Q: What does DD-r2SCANH give for Zr4N2O5 (space group I4cm) (+1% biaxial strain in the (110) plane)?
A: The calculated bandgap energy is 3.94 eV.